Computed values

Within PBE, ordered Mg0.5Cd0.5Al2O4 (F-43m) (on the lattice of MgZnAl4O8) is found to have a mean electron mass of 0.37 electron masses.
ordered Mg0.5Zn0.5S0.5Se0.5 (Pmm2) (+1% uniaxial strain along [001]) was studied in PBEsol+SOC, where its mean electron mass equals 0.17 electron masses.
ordered Cd0.2Hg0.2Zn0.6Te (Cm) (+1% uniaxial strain along [001]) was studied in PBE+D4, where its mean electron mass equals 0.05 electron masses.
Within PBEsol, ordered Cd2PbS1.5Se1.5 (P3m1) is found to have a mean electron mass of 0.29 electron masses.
Within r2SCAN, ordered Sn0.5Ge0.25Si0.25O2 (Pmmm) (+1% biaxial strain in the (100) plane) is found to have a mean electron mass of 0.25 electron masses.
Within PBE, Sc2GaAlO6 (P-6m2) (+1.6% uniaxial strain along [0001], other dimensions held) is found to have a mean electron mass of 0.55 electron masses.
Within revPBE, ordered SrHf0.5Ti0.5O3 (Pmm2) (+0.75% uniaxial strain along [100]) is found to have a mean electron mass of 1.41 electron masses.
Al2GaIn3Sb6 (P-4m2) was studied in PBE (remark: doubtful: the gap is so narrow that the bands may be inverted), where its mean electron mass equals 0.02 electron masses.